Calculated properties

We ran r2SCAN+U on VO(AsO4) in P4/n, #85 and found that its density is 3.97 g/cm³ and its energy above competing phases is 11 meV/atom.
When HgSb2 in P-3m1, #164 is calculated with r2SCAN+rVV10, the density is 8.61 g/cm³, the energy above competing phases is 41 meV/atom, the cohesive energy is 2.07 eV/atom and the states at Fermi level is 0.32 per eV per atom.
When Au5Si3 in C2/m, #12 is calculated with DFT (r2SCAN), the density is 12.03 g/cm³, the energy above competing phases is 63 meV/atom, the cohesive energy is 3.82 eV/atom and the states at Fermi level is 0.24 per eV per atom.
When LiZn14Pd4AlO20 in P-42m, #111 is calculated with DFT (r2SCAN), the density is 5.97 g/cm³, the energy above competing phases is 36 meV/atom and the cohesive energy is 4.00 eV/atom.
When Hg2TeI2 in P212121, #19 is calculated with r2SCAN+rVV10, the density is 6.66 g/cm³, the energy above competing phases is 43 meV/atom and the cohesive energy is 1.64 eV/atom.
When corundum-type Ti2O3 in R-3c, #167 is calculated with r2SCANh, the density is 4.59 g/cm³ and the energy above competing phases is -10 meV/atom. As measured, it has a density of 4.574 g/cm³ (corundum, 298 K, X-ray diffraction).
We ran r2SCAN+rVV10 on In2SbSe2 in C2/m, #12 and found that its density is 5.98 g/cm³, its energy above competing phases is 13 meV/atom and its cohesive energy is 3.22 eV/atom.
When RhH3 in Cmcm is calculated with r2SCAN+rVV10, the density is 6.40 g/cm³, the cohesive energy is 3.17 eV/atom and the states at Fermi level is 0.164 per eV per atom.
We ran DFT (r2SCAN) on Pd5Ga2O8 in C2/m, #12 and found that its density is 7.54 g/cm³, its energy above competing phases is 57 meV/atom, its cohesive energy is 4.27 eV/atom and its states at Fermi level is 0.10 per eV per atom.
We ran DFT (r2SCAN) on Zn3Ge2 in R-3c, #167 and found that its density is 6.45 g/cm³, its energy above competing phases is 199 meV/atom, its cohesive energy is 2.24 eV/atom and its states at Fermi level is 0.29 per eV per atom.
When Pt5Si3 in Imm2, #44 is calculated with DFT (r2SCAN), the density is 13.24 g/cm³, the cohesive energy is 5.98 eV/atom and the states at Fermi level is 0.229 per eV per atom.
When LaMg2TaN4 in I-42m, #121 is calculated with DFT (r2SCAN), the density is 6.31 g/cm³, the energy above competing phases is 40 meV/atom and the cohesive energy is 5.64 eV/atom.
When Pb6Lu2O9 in Cccm, #66 is calculated with DFT (r2SCAN), the density is 9.01 g/cm³, the energy above competing phases is 57 meV/atom and the cohesive energy is 4.97 eV/atom.
We ran DFT (r2SCAN) on HfTa3Ge4As3Se in P4mm, #99 and found that its density is 10.46 g/cm³, its energy above competing phases is 54 meV/atom, its cohesive energy is 5.27 eV/atom and its states at Fermi level is 0.23 per eV per atom.
When CuPt2RhO6 in C2/m, #12 is calculated with r2SCAN+U, the density is 7.65 g/cm³ and the energy above competing phases is 131 meV/atom.
We ran DFT (r2SCAN) on In3Mo4Se8 in R-3m and found that its density is 6.63 g/cm³, its energy above competing phases is 103 meV/atom, its cohesive energy is 3.87 eV/atom and its states at Fermi level is 0.42 per eV per atom.